Calculated properties

We ran PBEsol on CaP (calcium monophosphide) (space group C2/m, #12) (on the lattice of BaP) and found that its computed band gap is 0.00 eV.